Calculated properties

Compound  Case  Method  Remark  Result
corundum-type gallium oxide  interstitial platinum (Pt_i)  r2SCAN meta-GGA  -  d_min(Pt–O), q = +3 2.03 Å; d_min(Pt–O), q = +2 2.01 Å; d_min(Pt–O), q = 0 1.96 Å
tetragonal barium titanate  interstitial platinum (Pt_i)  r2SCAN meta-GGA  the perfect host is probably unstable at 0 K  d_min(Pt–O), q = +4 1.94 Å; d_min(Pt–O), q = +3 1.93 Å; d_min(Pt–O), q = +2 2.02 Å